{"formula": "trigonal F₉HgK₃Mg₂", "sg": "P3̄m1", "xc": "r²SCAN", "EFG V_zz (Hg) [×10²¹ V/m²]": -6.92, "quadrupole asymmetry parameter for mercury": 0.00}